{"formula": "InGa5Se4S2", "sg": "Cm", "xc": "r2SCAN+rVV10", "ΔE_f [eV per atom]": -0.7}
{"formula": "MgCd2ZnO4", "sg": "Imma", "xc": "DFT (r2SCAN)", "ΔE_f [eV per atom]": -1.7}
{"formula": "MoGa6Al7Sb7As7", "sg": "R3", "xc": "r2SCAN+rVV10", "ΔE_f [eV per atom]": -0.2}
{"formula": "TlLaSe2", "sg": "R-3m", "xc": "DFT (r2SCAN)", "ΔE_f [eV per atom]": -1.7}
{"formula": "LuTiN2", "sg": "R-3m", "xc": "DFT (r2SCAN)", "ΔE_f [eV per atom]": -1.9}
{"formula": "Cs2CuVS4", "sg": "Fddd", "xc": "r2SCAN+rVV10", "ΔE_f [eV per atom]": -1.3}
{"formula": "Nb10ZnAl4", "sg": "P42/mnm", "xc": "DFT (r2SCAN)", "ΔE_f [eV per atom]": -0.3}
{"formula": "SiTe2", "sg": "Ibam", "xc": "r2SCAN+rVV10", "ΔE_f [eV per atom]": -0.1}
{"formula": "Ac4C9", "sg": "I-43d", "xc": "DFT (r2SCAN)", "ΔE_f [eV per atom]": -0.2}
{"formula": "Be5Se3F10", "sg": "R-3", "xc": "hybrid DFT (HSE06)", "ΔE_f [eV per atom]": -2.8}
{"formula": "SrMg2N2", "sg": "P-3m1", "xc": "DFT (r2SCAN)", "ΔE_f [eV per atom]": -0.9}
{"formula": "SrRh3O6", "sg": "C2/m", "xc": "DFT (r2SCAN)", "ΔE_f [eV per atom]": -1.4}
{"formula": "Zr2MoBCN", "sg": "Cmcm", "xc": "DFT (r2SCAN)", "ΔE_f [eV per atom]": -1.2}
{"formula": "ZrNiB2", "sg": "Cmcm", "xc": "DFT (r2SCAN)", "ΔE_f [eV per atom]": -0.8}
{"formula": "Tl3LuIn2Se6", "sg": "C2/m", "xc": "r2SCAN+rVV10", "ΔE_f [eV per atom]": -0.9}
{"formula": "Ni2RhSi6", "sg": "Cmmm", "xc": "DFT (r2SCAN)", "ΔE_f [eV per atom]": -0.2}
{"formula": "Cu3Au-type Mg3In", "xc": "DFT (r2SCAN)", "ΔE_f [eV per atom]": -0.1}
{"formula": "Cr2SnF7", "sg": "P2", "xc": "DFT (r2SCAN)", "ΔE_f [eV per atom]": -2.8}
{"formula": "Er20Ru5RhPt54", "sg": "I4", "xc": "DFT (r2SCAN)", "ΔE_f [eV per atom]": -1.0}
{"formula": "Tl4HfSe4", "sg": "P-1", "xc": "r2SCAN+rVV10", "ΔE_f [eV per atom]": -0.8}
{"formula": "Ti2CoNi2Ga", "sg": "P-3m1", "xc": "DFT (r2SCAN)", "ΔE_f [eV per atom]": -0.5}
{"formula": "KSr2YPtZn3", "sg": "P3m1", "xc": "r2SCAN+rVV10", "ΔE_f [eV per atom]": -0.4}
{"formula": "Na2NiGa6Al20O41", "sg": "C2/m", "xc": "DFT (r2SCAN)", "ΔE_f [eV per atom]": -2.9}
{"formula": "Ge3SbTe5", "sg": "P3m1", "xc": "r2SCAN+rVV10", "ΔE_f [eV per atom]": -0.1}